Relaxed structures from a DFT study of interstitial C at the coincidence interface of Si-terminated CoSi2(111) with Ti(0001)

They can include metastable forms and reference structures, such as a clean host or a free molecule. Learned potentials proposed many of the starting structures, and made any amorphous part.

A slab (CCo35Si70Ti48, net moment 16.5 μB), relaxed in r2SCAN with the first 33 atoms held:
154
Lattice="9.3964 3.255 0 -7.5171 6.51 0 0 0 35.7" pbc="T T F"
Ti -2.58 3.977 13.349
Ti -0.26 5.552 13.349
Ti -2.784 6.773 13.349
Ti 3.94 2.814 13.506
Ti 2.346 4.963 13.506
Ti 5.004 5.27 13.506
Ti 0.183 2.941 13.698
Ti -5.062 4.899 13.698
Ti -0.744 8.462 13.698
Ti 1.878 1.007 14.305
Ti 7.6 4.387 14.305
Ti 1.812 7.653 14.305
Si -1.721 3.299 15.64
Si 1.962 3.299 15.58
Si 5.573 3.314 15.58
Si -3.801 6.369 15.64
Si 3.755 6.434 15.58
Si -0.102 6.635 15.64
Si 0.005 0.009 15.672
Co 3.778 2.088 16.165
Co -1.875 5.434 16.181
Co 1.797 5.467 16.165
Co 5.714 5.493 16.165
Co 0.105 2.149 16.272
Co -5.709 5.362 16.272
Co -0.02 8.791 16.272
Si 3.763 4.349 17.016
Si 1.924 1.046 17.115
Si -3.763 4.343 17.086
Si 0.015 4.344 17.086
Si 7.544 4.408 17.115
Si -1.876 7.615 17.086
Si 1.822 7.593 17.115
Ti 4.746 1.672 6.5
Ti 3.764 4.35 6.51
Ti 0.951 4.836 6.501
Ti -1.878 5.436 6.532
Ti 5.588 6.543 6.502
Ti 1.88 2.11 6.629
Ti -0.953 2.666 6.591
Ti 6.645 3.842 6.627
Ti -4.74 6.022 6.592
Ti 2.763 7.1 6.626
Ti 0.062 7.62 6.588
Ti 0.003 0.012 6.835
Ti -2.207 3.786 8.726
Ti -0.284 5.972 8.724
Ti -3.14 6.545 8.726
Ti 6.264 2.176 8.761
Ti 3.416 2.726 8.753
Ti 0.63 3.268 8.764
Ti -5.006 4.348 8.764
Ti 5.34 4.86 8.753
Ti 2.531 5.46 8.752
Ti 1.551 0.589 9.03
Ti 8.123 4.316 9.03
Ti 1.607 8.142 9.023
Ti 4.793 1.745 11.083
Ti 3.763 4.35 11.101
Ti 0.991 4.762 11.082
Ti -1.877 5.435 11.13
Ti 5.502 6.546 11.082
Ti -0.971 2.747 11.265
Ti -4.657 5.998 11.267
Ti 0.001 7.562 11.266
Ti 1.919 2.116 11.479
Ti 6.621 3.873 11.479
Ti 2.745 7.066 11.479
Ti 0.003 0.013 12.132
Si 3.77 2.165 18.546
Si -1.874 5.429 18.547
Si 1.87 5.435 18.546
Si 5.649 5.445 18.547
Si 0.032 2.18 18.595
Si -5.641 5.413 18.592
Si -0.006 8.704 18.591
Co -3.75 4.346 19.349
Co 3.757 4.349 19.277
Co -1.875 7.591 19.345
Co 1.909 1.089 19.366
Co 0.005 4.353 19.351
Co 7.519 4.37 19.357
Co 1.868 7.588 19.363
Si 0.007 0.009 20.122
Si -1.873 3.276 20.128
Si 1.89 3.268 20.125
Si 5.632 3.265 20.08
Si -3.741 6.508 20.136
Si -0.003 6.51 20.132
Si 3.761 6.51 20.115
Si 3.759 4.346 21.613
Si 7.535 4.352 21.65
Si -1.874 7.595 21.645
Si 1.891 1.088 21.663
Si -3.745 4.35 21.653
Si 0.015 4.351 21.661
Si 1.894 7.603 21.661
Co 0.012 0.011 22.425
Co -1.866 3.26 22.425
Co 1.892 3.257 22.437
Co 5.641 3.259 22.36
Co -3.748 6.516 22.443
Co 0.012 6.525 22.433
Co 3.771 6.51 22.422
Si 0.016 2.179 23.209
Si 3.764 2.174 23.192
Si -5.627 5.424 23.185
Si -1.863 5.43 23.187
Si 1.889 5.431 23.195
Si 5.644 5.429 23.167
Si 0.011 8.689 23.177
Si 5.631 3.25 24.586
Si -1.87 3.269 24.702
Si 1.887 3.264 24.74
Si -7.483 6.492 24.706
Si -3.745 6.522 24.735
Si 0.005 6.526 24.728
Si 3.774 6.516 24.721
Co 0.01 2.169 25.548
Co 3.807 2.199 25.536
Co -5.614 5.429 25.499
Co -1.866 5.401 25.498
Co 5.642 5.381 25.494
Co 1.869 5.457 25.503
Co -0.024 8.711 25.509
Si 7.562 4.367 26.064
Si -1.873 7.511 26.246
Si 1.917 1.077 26.284
Si -3.736 4.342 26.253
Si 0.02 4.371 26.291
Si 3.678 4.387 26.252
Si 1.909 7.609 26.273
Co 5.691 3.294 26.964
Si 0.102 2.227 27.79
Si -5.524 5.385 27.8
Si 1.917 5.45 27.844
Si -1.834 5.503 27.825
Si 5.591 5.524 27.755
Si 0.073 8.58 27.764
Si 3.664 2.103 27.856
Co 3.893 4.304 28.54
Co -1.838 7.753 28.534
Co 1.789 1.02 28.605
Co -3.619 4.287 28.574
Co 0.009 4.317 28.605
Co 1.909 7.696 28.609
Si 1.945 3.284 29.244
Si -3.713 6.508 29.244
Si 0.011 6.512 29.242
Si 3.771 6.517 29.243
Si -1.813 3.045 29.306
Si 5.953 3.446 29.33
Si 9.2 3.406 29.331
C 7.612 4.412 29.494

A slab (Co35Si70Ti48, net moment 16.5 μB), relaxed in r2SCAN with the first 33 atoms held:
153
Lattice="9.3964 3.255 0 -7.5171 6.51 0 0 0 35.7" pbc="T T F"
Ti -2.58 3.977 13.349
Ti -0.26 5.552 13.349
Ti -2.784 6.773 13.349
Ti 3.94 2.814 13.506
Ti 2.346 4.963 13.506
Ti 5.004 5.27 13.506
Ti 0.183 2.941 13.698
Ti -5.062 4.899 13.698
Ti -0.744 8.462 13.698
Ti 1.878 1.007 14.305
Ti 7.6 4.387 14.305
Ti 1.812 7.653 14.305
Si -1.721 3.299 15.64
Si 1.962 3.299 15.58
Si 5.573 3.314 15.58
Si -3.801 6.369 15.64
Si 3.755 6.434 15.58
Si -0.102 6.635 15.64
Si 0.005 0.009 15.672
Co 3.778 2.088 16.165
Co -1.875 5.434 16.181
Co 1.797 5.467 16.165
Co 5.714 5.493 16.165
Co 0.105 2.149 16.272
Co -5.709 5.362 16.272
Co -0.02 8.791 16.272
Si 3.763 4.349 17.016
Si 1.924 1.046 17.115
Si -3.763 4.343 17.086
Si 0.015 4.344 17.086
Si 7.544 4.408 17.115
Si -1.876 7.615 17.086
Si 1.822 7.593 17.115
Ti 4.751 1.662 6.499
Ti 3.767 4.341 6.504
Ti 0.953 4.828 6.498
Ti -1.874 5.427 6.535
Ti 5.59 6.534 6.5
Ti 1.883 2.102 6.628
Ti -0.952 2.656 6.591
Ti 6.647 3.832 6.629
Ti -4.736 6.014 6.59
Ti 2.765 7.093 6.625
Ti 0.066 7.61 6.587
Ti 0.005 0.004 6.834
Ti -2.205 3.778 8.727
Ti 2.534 5.451 8.748
Ti -0.28 5.965 8.725
Ti -3.138 6.538 8.727
Ti 3.42 2.722 8.75
Ti 0.631 3.263 8.763
Ti -5.003 4.342 8.761
Ti 5.341 4.853 8.751
Ti -1.25 8.678 8.761
Ti 1.554 0.582 9.028
Ti 8.127 4.31 9.031
Ti 1.61 8.135 9.024
Ti 4.795 1.743 11.082
Ti 3.763 4.347 11.099
Ti 0.993 4.758 11.081
Ti -1.875 5.432 11.13
Ti 5.503 6.542 11.081
Ti -0.969 2.744 11.266
Ti -4.656 5.993 11.266
Ti 0.003 7.561 11.266
Ti 1.922 2.111 11.479
Ti 6.622 3.871 11.48
Ti 2.746 7.061 11.48
Ti 0.004 0.01 12.13
Si 3.77 2.167 18.545
Si -1.873 5.431 18.547
Si 1.871 5.437 18.545
Si 5.651 5.447 18.546
Si 0.033 2.182 18.592
Si -5.641 5.413 18.592
Si -0.004 8.707 18.591
Co 3.759 4.351 19.277
Co -1.874 7.595 19.346
Co 1.909 1.088 19.364
Co -3.748 4.347 19.35
Co 0.005 4.355 19.351
Co 7.521 4.372 19.359
Co 1.869 7.589 19.364
Si 0.008 0.01 20.121
Si -1.871 3.277 20.127
Si 1.89 3.268 20.119
Si 5.634 3.268 20.079
Si -3.741 6.51 20.132
Si -0.003 6.512 20.132
Si 3.763 6.511 20.115
Si 3.765 4.35 21.613
Si -1.873 7.601 21.649
Si 1.888 1.089 21.662
Si -3.745 4.356 21.656
Si 0.014 4.353 21.661
Si 7.535 4.355 21.654
Si 1.896 7.603 21.662
Co 0.008 0.009 22.425
Co -1.868 3.261 22.426
Co 1.897 3.26 22.426
Co 5.646 3.267 22.36
Co -3.751 6.522 22.437
Co 0.011 6.531 22.434
Co 3.777 6.512 22.424
Si 0.016 2.18 23.191
Si 3.77 2.181 23.186
Si -5.63 5.428 23.181
Si -1.868 5.433 23.177
Si 1.889 5.433 23.172
Si 5.649 5.432 23.184
Si 0.009 8.693 23.189
Si 5.649 3.267 24.598
Si -1.868 3.244 24.711
Si 1.901 3.265 24.729
Si -7.506 6.501 24.712
Si -3.752 6.528 24.729
Si -0.011 6.537 24.728
Si 3.785 6.519 24.724
Co 0.036 2.172 25.505
Co 3.836 2.216 25.527
Co -5.627 5.437 25.487
Co -1.882 5.389 25.474
Co 5.662 5.371 25.524
Co 1.864 5.463 25.465
Co -0.041 8.73 25.526
Si 3.688 4.407 26.228
Si 7.6 4.386 26.209
Si -1.867 7.5 26.231
Si 1.917 1.098 26.267
Si -3.76 4.334 26.261
Si 0.022 4.349 26.258
Si 1.875 7.612 26.26
Co 5.714 3.298 27.054
Si -0.05 2.134 27.821
Si 3.69 2.132 27.822
Si -5.623 5.425 27.789
Si -1.867 5.434 27.785
Si 1.897 5.43 27.784
Si 5.661 5.503 27.81
Si 0.059 8.666 27.824
Co 3.847 4.349 28.507
Co -1.859 7.652 28.508
Co 1.841 1.092 28.572
Co -3.736 4.333 28.579
Co 0.028 4.31 28.554
Co 1.858 7.601 28.575
Si 1.936 3.29 29.17
Si -1.842 3.352 29.213
Si -7.448 6.475 29.228
Si -3.757 6.52 29.195
Si -0.011 6.463 29.177
Si 3.727 6.532 29.197
Si 5.417 3.122 29.499
